DFT results

inverse perovskite La₃InN, r2SCAN structure / HSE06 (remark: without dispersion, so weakly bound layers or chains may lie too far apart) / ρ₀λ product (constant mean free path approximation) 26.4 ×10⁻¹⁶ Ω m²
diamond (C), (O_C–V_C) defect complex, charge -1, spin 3/2, about Cs symmetry, nucleus: C with 4 C at 1.53 to 1.55 Å, 2.34 Å from the atom with the most spin, mean of 2 alike / HSE06 (remark: the ground state is unsure) / ¹³C hyperfine A-tensor eigenvalue closest to zero 12.5 MHz / intermediate-magnitude principal value of the ¹³C hyperfine tensor 12.6 MHz / ¹³C hyperfine tensor eigenvalue with the largest absolute value 16.9 MHz / core contribution to A_iso(¹³C) -1.09 MHz
the aqueous equilibrium [Zn(H2O)6]²⁺ + CH2N5⁻ ⇌ [Zn(CH2N5)(H2O)5]⁺ + H2O, ligand, in any protonation state: 5-aminotetrazolate / PBE0-D3(BJ)/SMD//B3LYP-D4 with 12 explicit outer waters (remark: the same calculation in ωB97M-V/SMD missed its lab check; the method's mean absolute error on like measurements is 2.2 log units) / log₁₀ K_bind (25 °C) 1.8
Ge(100)-(2×1) surface made up of H–Ge–Ge–OH dimers with all OH groups on one side of the row, gain peak (mostly the twist of CH2 bonded to C and N) in the infrared difference spectrum (after less before, reacting groups only, field normal to the surface, 20 cm-1 line width) of the step O-H* + Hf(NEtMe)4 → O-Hf(NEtMe)3* + HNEtMe, 1.3 nm² cell / r²SCAN+rVV10 (remark: not checked against measurements; this method's intensities are noisy on Si and Ge, and weak ones by twofold or more; the product may have lower forms) / increase in I_IR per cell, reported as one line of the same peak amplitude 8.5 km/mol
clean Mo(110), reaction MoCl5 → MoCl4* + Cl* at a full inhibitor layer of diethyl disulfide (bound by Et2S2 → 2 C2H5S*; 2.6 per nm²), 1.54 nm² cell, gas at 10 Pa / transition-state theory on r²SCAN+rVV10 (remark: not checked against measurements; an upper limit; the inhibitors move aside, over an unknown barrier; with estimated vibrations) / log10 of the reactive sticking probability at 400 °C 0.0
the gas-phase protolysis SnCl2 + N2H4 → Sn(NH2NH)Cl + HCl / ωB97X-D3(BJ) / length of the reacting Sn–Cl bond in the first reactant 2.35 Å / Mayer bond order of the reacting Sn-Cl bond in the first reactant 1.01 / Hirshfeld charge of Sn in the first reactant 0.49 e / length of the reacting H–N bond in the second reactant 1.02 Å / Mayer bond order of the second reactant's reacting hydrogen–nitrogen bond 0.99
(111) CaF₂, ligand transfer F* + Si(CH3)4 → CH3* + SiF(CH3)3, which hands CH3 to a top Ca atom (originally bonded to 7 F), 1.52 nm² cell / transition-state theory on ωB97M-V//r²SCAN+rVV10 (remark: r2SCAN+rVV10 missed its lab check on barriers; a lower path may exist) / log10 of the rate constant (s⁻¹) from the adsorbed state at 150 °C -17.2 / log10 of the rate constant (s⁻¹) from the adsorbed state at 250 °C -11.4 / log10 of the rate constant (s⁻¹) from the adsorbed state at 350 °C -7.5
amorphous HfO₂ with 6.7×10¹⁴ OH/cm², reaction O-H* + Hf(OtBu)4 → O-Hf(OtBu)3* + tBuOH (Hf(OtBu)4 = tetrakis(tert-butoxo)hafnium) at a full inhibitor layer of acetic acid (bound by AcOH + OH* → C2H3O2* + H2O; 6.7 per nm²), less one molecule per cell,, 1.19 nm² cell / optB88-vdW//r²SCAN+rVV10 (remark: not checked against measurements; a surface atom is drawn up, over an unknown barrier; one patch of a glass that a learned potential made) / reaction energy from the separated reactants to the adsorbed products -0.78 eV / ΔE_rxn (separated reactants → separated products) -0.29 eV
an extra Ru atom in amorphous LaAlO3, charge +4, mean over cells' lowest sites / r2SCAN (remark: a learned potential made the glass) / Bader charge of Ru 1.77 e / total spin moment M_tot 2 μ_B
a-In-Ga-O (cation ratio In:Ga = 3:1), In atom (bonded to 6 O; 2.76 Å from the defect) at interstitial H (charge -1; as a hydroxyl; nearest metals In at 2.6 Å, In at 2.6 Å, In at 2.6 Å, In at 2.8 Å and In at 3.1 Å) / LAK on r²SCAN geometries (remark: such values missed their lab check, which had only other elements; a learned potential made the glass; it may ionize in a larger cell; metals trap two of the electrons, and in HSE06 such forms are almost never as stable as charge +1; includes a lasting rearrangement of the glass; the sign means little, as η is near 1) / C_Q (e²qQ/h) of ¹¹⁵In -128 MHz
dissociative attachment of a free electron to ZrF(NH₂) (gas phase, products Zr(NH₂)⁻ and F) / PBE0-D3(BJ)//ωB97X-D3(BJ) (remark: not checked against measurements; a ground state's spin is unsure) / thermochemical threshold at 0 K 6.14 eV
Ru (P63/mmc), randomly placed interstitial N atoms, 3.1 per 100 lattice sites, atoms at rest, averaged over directions / PBEsol + Kubo-Greenwood (remark: not checked against measurements) / ρ_0 14.1 μΩ-cm / residual electrical resistivity normalized by defect concentration 4.5 μΩ cm per % of sites